Computed values

Calculations on Be2TeO (Cm) with DFT-PBEsol (remark: doubtful: the cell and its end members may not have kept one structure) yield a formation energy referenced to the P63mc phases of BeO and BeTe of 321.6 meV atom⁻¹.